When the (001) surface plane of tetragonal AgFeS₂ (silver iron sulfide) in I4̄2d, tetragonal is calculated with r2SCAN (remark: may be polar), the γ_surf is 0.7 J/m2. We ran r2SCAN on a tetragonal Be₂P₄SiSn(110) slab in I4̄, tetragonal and found that its γ_surf is 1.1 J/m2. When a rhombohedral Bi₃SbTe₆(0001) slab in R3̄m, rhombohedral is calculated with r2SCAN+rVV10, the γ_surf is 0.2 J/m2. We ran r2SCAN on the (021) surface plane of orthorhombic Ba₂CdP₂ (barium cadmium phosphide) in Cmc2₁, orthorhombic (remark: may be polar) and found that its γ_surf is 0.7 J/m2. When the (100) surface plane of monoclinic La₂Y₃Pt₄ intermetallic in P2₁/c, monoclinic is calculated with r2SCAN, the γ_surf is 0.9 J/m2. When a tetragonal Ga₂S₂Se(211) slab in I4₁md, tetragonal is calculated with r2SCAN+rVV10, the γ_surf is 0.7 J/m2. We ran r2SCAN on the (21-31) surface of Sr7MgAl12O24Se2 in R3m (remark: perhaps lowered by a distortion) and found that its γ_surf is 1.4 J/m2. We ran r2SCAN+rVV10 on the (101) surface of U2C2Se in C2/c and found that its γ_surf is 1.1 J/m2. When the (111) surface of CaNiGe2 in Cmcm (no spin) is calculated with PBEsol, the γ_surf is 1.1 J/m2. When the (100) surface plane of triclinic Li₈Nb₂O₉ (lithium niobium oxide) in P1̄, triclinic is calculated with r2SCAN, the γ_surf is 0.9 J/m2. When the (121) surface plane of triclinic Pb₁₆Zr₁₅WO₄₈ (lead zirconium tungsten oxide) in P1, triclinic is calculated with r2SCAN, the γ_surf is 1.1 J/m2. We ran r2SCAN on the (0001) surface plane of hexagonal Nb₂FeCo₃ intermetallic in P6₃/mmc, hexagonal and found that its γ_surf is 2.6 J/m2.